cubic As2Ni(211), spin-paired calculation; DFT-r2SCAN; surface energy γ: 1.12 J/m2
MgO3Pb (space group #161); DFT-r2SCAN; bulk modulus B: 135 GPa
Mg7N6Si (space group #72); DFT-r2SCAN; ΔEf: -0.97 eV atom⁻¹
SrCu2O2 (space group I41/amd); r2SCANh; calculated minimum direct energy gap: 2.91 eV; calculated band gap with SOC: 2.87 eV; theoretical density: 5.63 g/cm^3; energy above the lowest-energy combination of other phases: 18 meV atom⁻¹; vs experiment: band gap = 3.3 eV (tetragonal, direct), band gap = 3.2 eV (p-type), density = 5.51 g/cm³ (single crystal, direct density measurement)